reaction IrH(PF3)4(g) + 5/2 [AlI3]2(g) + 13 H2(g) → IrAl(s) + 4 AlF3(g) + 4 PH3(g) + 15 HI(g); optB88-vdW//rev-vdW-DF2 (remark: this method missed its lab check, putting depositions too far uphill); ΔE_elec of reaction 7.34 eV; reaction free energy at 200 °C with each gas at 1 bar 1.01 eV; reaction free energy at 300 °C with each gas at 1 bar -0.19 eV; reaction free energy at 400 °C with each gas at 1 bar -1.34 eV
reaction Rh(acac)(cod)* → Rh(cod)* + acac* on Rh(111) precovered with 0.6 acac per nm², 1.57 nm² cell, acac: acetylacetonate, cod: 1,5-cyclooctadiene; r2SCAN+rVV10//rev-vdW-DF2 (remark: the same calculation in rev-vdW-DF2 missed its lab check on clean surfaces' barriers; DFT didn't follow the whole path; the slab's lower magnetic state isn't used); transition-state energy relative to the adsorbed reactant 0.44 eV; energy of the activated complex relative to the reactant in the gas phase -2.90 eV
the Ru adatom on Al-terminated CsCl-type RuAl(100), ideal cut, lowest-energy termination; RPBE (remark: not checked against measurements; uses lower magnetic states in which it wasn't relaxed); effective formation energy (stoichiometric bulk reference, 300 °C) 1.37 eV
single adatom of Cu on Co(0001) with one quarter of its top-layer sites taken by Mn; RPBE (remark: the added element's arrangement is assumed); adatom–Co bond length (shortest) at the lowest-barrier diffusion transition state 2.32 Å; adatom height at the transition state of the easiest hop, relative to the clean surface's outermost atom 1.69 Å; atoms-in-molecules (AIM) charge at the saddle point of the minimum-barrier hop -0.05 e; magnitude of the Hirshfeld atomic spin population N↑ − N↓ of the adatom at the easiest hop's saddle point 0.09 μB
a-GaZnO (Ga:Zn = 5:1), O atom (bonded to 2 Ga and 1 Zn at 1.84 to 2.07 Å), quenched, defect-free, sample ID 2; HSE06 on r2SCAN geometries (remark: such values missed their lab check; a learned potential made the glass); ¹⁷O C_Q 5.41 MHz
second transition state in the aqueous cleavage of the Si-H bond of SiH(SiH3)2-H (a cluster model of silicon) by F⁻, 1 further explicit water, etchant at 1 mol/L, associative path; at this point: Si-H breaks and H transfer; ωB97M-V/SMD//B3LYP-D4; Wiberg bond index (WBI) for the Si-H bond to the departing group 0.06; partial charge on the central Si from IAO population analysis 0.70 e; IAO partial charge of the leaving hydrogen atom -0.15 e
a-In–Ga–Zn–O with cation ratio In:Ga:Zn = 1:2:1, Ga atom (neighbours O at 1.82, 1.83 and 1.90 Å; H at 2.20 Å; nearest metal Zn at 2.74 Å; 1.72 Å from the defect) with the most spin in its sphere at an O vacancy holding one H (charge 0; as H on metal; the missing O was bonded to 1 In, 2 Ga and 1 Zn; nearest metals Ga at 1.7 Å, In at 1.8 Å, Ga at 2.1 Å, Zn at 2.6 Å and Zn at 3.6 Å); LAK on r2SCAN geometries (remark: not checked against measurements; a learned potential made the glass; the isotropic part lacks core polarization; this form is never the stable one in HSE06); A_iso(⁶⁹Ga) 1359 MHz; principal value of A(⁶⁹Ga) with the smallest magnitude 1287 MHz; intermediate-magnitude principal value of the ⁶⁹Ga hyperfine tensor 1292 MHz; largest-magnitude principal component of the gallium-69 hyperfine interaction 1497 MHz
B–H bond scission in adsorbed BH to give adatoms on fluorine-precovered Mo(110) (10.7 F atoms/nm²), cell cross-section 1.12 nm^2; r2SCAN+rVV10//rev-vdW-DF2 (remark: the same calculation in rev-vdW-DF2 missed its lab check on clean surfaces' barriers; the layer rearranges into a higher form than its reference, and a lower one may exist; the layer has a lower arrangement that the search missed; the barrier may be too high, as the path starts above the reactants' lowest state); transition-state energy relative to the adsorbed reactant 0.74 eV
the reaction CHCHCHC* → CCHCHC* + H* on N/Ti-terminated TiN(100); optB88-vdW//rev-vdW-DF2 (remark: not checked against measurements); reaction energy relative to isolated adsorbed species, without coadsorbate interactions 1.11 eV
near-interface N_O plus F in an a-Al2O3/a-InGaZnO4 stack, 2.5 angstroms inside the InGaZnO4 (amorphous) from interface 1; HSE06 hybrid DFT (remark: one site in one model; a nearby site is lower; a lower state of another sort isn't counted; includes a wider rearrangement of the stack; not checked against measurements); fluorine binding energy (positive when bound, relative to the free atom) for a charge-conserving reaction at q = +2 3.03 eV
bare (110) face of tungsten, reaction Zr(NMe2)4 → Zr(NMe2)3* + NMe2* (Zr(NMe2)4 = tetrakis(dimethylamido)zirconium), simulation cell cross-section 1.13 nm²; r2SCAN+rVV10 (remark: not checked against measurements); ΔEr for forming the adsorbed products from the non-interacting reactants -4.42 eV
amorphous SiO2 surface with an OH density of 4.1 nm⁻², reaction O-H* + Hf(NEtMe)4 → O-Hf(NEtMe)3* + HNEtMe (with further changes of bonds; Hf(NEtMe)4 = tetrakis(ethylmethylamido)hafnium), cell footprint 1.45 nm², gas pressure set to 10 Pa; transition-state theory on rev-vdW-DF2//r2SCAN+rVV10 (remark: this method missed its lab check on sticking probabilities; an upper limit; no saddle was found; one patch of a glass that a learned potential made; other bonds change too; the slab has a lower form); common logarithm of the net per-site reaction rate in s⁻¹ at 150 °C, competition from other reactions ignored 4.1; common logarithm of the net per-site reaction rate in s⁻¹ at 250 °C, competition from other reactions ignored 4.1; common logarithm of the net per-site reaction rate in s⁻¹ at 350 °C, competition from other reactions ignored 4.0; common logarithm of the net per-site reaction rate in s⁻¹ at 450 °C, competition from other reactions ignored 4.0
the gas-phase dissociative electron attachment e⁻ + CFI3 → CFI2⁻ + I; ωB97M-V//ωB97X-D3(BJ) (remark: not checked against measurements); thermochemical threshold at 0 K -0.70 eV
the gas-phase dissociative ionization e⁻ + In(O2CH) → In + O2CH⁺ (rearranged) + 2 e⁻; PBE0-D3(BJ)//ωB97X-D3(BJ) (remark: not checked against measurements); thermochemical threshold at 0 K 11.95 eV
the reaction CO2* → CO* + O* on Ir(111) precovered with 3.9 CH per nm², 1.03 nm² cell; RPBE//rev-vdW-DF2; transition-state energy relative to the adsorbed reactant 1.32 eV; transition-state energy relative to the separately adsorbed products 1.14 eV; energy of the activated complex relative to the reactant in the gas phase 1.39 eV; transition-state destabilisation relative to the clean surface, both energies referenced to the gas (positive = less stable) 0.30 eV
gaseous Rh(EtCp)(C2H4)2, name: (ethylcyclopentadienyl)bis(ethylene)rhodium; ωB97X-D3(BJ); zero-point energy EZP 6.863 eV
dissociation of adsorbed SiH3CH3 into adsorbed CH3 and SiH3 on the Si-terminated (112) surface of tetragonal MoSi2; harmonic transition-state theory on rev-vdW-DF2 (remark: this method missed its lab check on barriers; the surface itself rearranges); log10 kf(200 °C) in s⁻¹ -1.8; log10 kf(300 °C) in s⁻¹ 0.4; log10 kf(400 °C) in s⁻¹ 2.0; log10 of the reverse rate constant in s⁻¹ at 300 °C, per site at unit coverages -8.5; log10 of the reaction probability per gas-surface collision at 300 °C -11.8
F on O's site in amorphous InGaZnO4; DD-PBE0 (remark: a learned potential made the glass; not checked against measurements; some sites trap no further electrons; some of its traps are shallow in r2SCAN, and may ionise in a larger cell); site-to-site standard deviation of the +1/-1 thermodynamic transition level 0.39 eV
alpha-quartz germanium dioxide, oxygen vacancy defect next to hydrogen at an interstitial site, net charge +1 e; r2SCAN meta-GGA (remark: the vacancy's electrons may be shared out unevenly); net atomic charge from Bader analysis for one O atom 1.4 Å from the center of the defect -1.29 e; net atomic charge from Bader analysis for one Ge atom 1.5 Å from the center of the defect 1.79 e; net atomic charge from Bader analysis for one Ge atom 2.2 Å from the center of the defect 1.99 e; net atomic charge from Bader analysis for one O atom 2.4 Å from the center of the defect -1.28 e; net atomic charge from Bader analysis for one O atom 2.7 Å from the center of the defect -1.26 e; mean QTAIM charge q(O) of 2 atoms 2.8 Å from the centre of the defect -1.25 e
third transition state in the aqueous cleavage of the Si-Si bond of Si(OH)3-SiH3 (a cluster model of silicon) by water, 2 further explicit waters, in pure water, associative path; at this point: Si-Si breaks; B3LYP-D4/C-PCM; distance between the central Si and the leaving Si 3.443 Å; imag. freq. (abs. value) 93 cm-1
aqueous conversion of [Fe(C3H7NO2)(OH)(H2O)4]²⁺ (octahedral, sextet, ligand bound by 1 carboxyl O, protonated at amine N) to [Fe(C3H6NO2)(H2O)4]²⁺ (octahedral, sextet, ligand bound by 1 amine N and 1 carboxyl O), balanced by liquid water; ligand, in any protonation state: L-alaninate; r2SCAN-D4/SMD//B3LYP-D4 with no outer waters (remark: not checked against measurements); standard Gibbs energy change (ΔG°, 25 °C) 18.3 kJ mol⁻¹
an extra Cd atom in hydrogenated amorphous silicon carbonitride (SiCN:H) with 39% H, Fermi level at mid-gap; r2SCAN meta-GGA (remark: not checked against measurements; the glass is a bond-switching model; no lower charge was tried); equilibrium charge state 0.00 e
aqueous complexation reaction [Fe(H2O)6]2+ + C3H4N2 = [Fe(C3H4N2)(H2O)5]2+ + H2O, ligand, in any protonation state: imidazole; ωB97M-V/C-PCM//B3LYP-D4 with no outer waters (remark: the same calculation in ωB97M-V/SMD missed its lab check); log10 of the stability constant at 25 °C 4.6
the gas-phase dissociative ionization e⁻ + In(NH3) → In⁺ + NH3 + 2 e⁻; B2GP-PLYP-D3(BJ)//ωB97X-D3(BJ) (remark: not checked against measurements); thermochemical threshold at 0 K 6.00 eV
c-indium oxide, indium-site gold, 1 × 10²⁰ cm⁻³ defects in the +2 charge state on S6 indium sites, excluding phonon scattering by free carriers; r2SCAN + T-matrix and Boltzmann transport (remark: this method missed its lab check on dopants that give free carriers; the defect's scattering is probably a little low); LTC at 300 K with the defect modelled solely by changes in interatomic force constants 12.4 W/m-K
Si dangling bond back-bonded to two Si and one O near the SiO2/Si(001) interface, 1.2 Å into the Si from interface 1, total charge 0, reaction: Si-H + H2O → Si-OH + H2; r2SCAN + transition-state theory with a kT/h prefactor (remark: one path at one site in one model; not checked against measurements); lg(kf/s⁻¹), ZPE-corrected, at 125 °C -1.5; lg(kf/s⁻¹), ZPE-corrected, at 400 °C 4.6
amorphous In-Ga-Zn oxide (In:Ga:Zn = 3:1:1), O atom (bonded to 4 In; 2.84 Å from the defect) at interstitial H (charge -1; as H on metal; nearest metals In at 2.0 Å, In at 2.0 Å, In at 2.8 Å, In at 2.9 Å and In at 3.0 Å); r2SCAN meta-GGA (remark: such values missed their lab check; a learned potential made the glass; usually not the lowest form at this charge; includes a lasting rearrangement of the glass); ¹⁷O C_Q 2.32 MHz; asymmetry parameter of the nuclear quadrupole interaction 0.87
a-In–Ga–Zn–O with cation ratio In:Ga:Zn = 4:2:3, O atom (bonded to 3 In and 1 Zn at 1.99 to 2.26 Å), quenched, defect-free, sample ID 2; r2SCAN meta-GGA (remark: such values missed their lab check; a learned potential made the glass); ¹⁷O C_Q 2.23 MHz; asymmetry parameter of the nuclear quadrupole interaction 0.60
gas-phase dissociative electron attachment e⁻ + Nb(NtBu)Cl → NbCl + NtBu⁻; r2SCAN-D4//ωB97X-D3(BJ) (remark: not checked against measurements); thermochemical threshold at 0 K 5.02 eV
the gas-phase ligand exchange GaF3 + Al(C2H5)3 → Ga(C2H5)F2 + Al(C2H5)2F; ωB97X-D3(BJ); first reactant's reacting Ga–F bond length 1.73 Å; Mayer's bond order for the reacting gallium-fluorine bond in the first-listed reactant 1.06; Hirshfeld atomic charge on gallium in reactant 1 0.83 e; length of the reacting Al–C bond in the second reactant 1.96 Å; Al–C Mayer bond order in the second reactant (reacting bond) 1.03; Al Hirshfeld charge (reactant 2) 0.57 e
gas-phase reaction Si(NMe2)3(OH) → Si(NMe2)3 + OH; PBE0-D3(BJ); r(Si-O), leaving ligand, reactant geometry 1.655 Å; total WMBO to the leaving ligand 0.75; inverse compliance constant of the breaking bond 435 N/m; total Bader charge of the departing ligand in the reactant complex -0.83 e; vertical electronic dissociation energy (unrelaxed fragments) 552 kJ mol⁻¹
D022 titanium trialuminide, single-crystalline D0_22 phase, (111) top surface, I ∥ [1-10], specularity parameter p = 0 at all surfaces; r2SCAN + a Boltzmann size-effect model (remark: not checked against measurements; its bulk resistivity comes from a calculation that missed its lab check); thin-film resistivity at 295 K and 5 nm thickness 15.6 μΩ·cm; thin-film resistivity at 295 K and 10 nm thickness 12.5 μΩ·cm; thin-film resistivity at 295 K and 20 nm thickness 10.8 μΩ·cm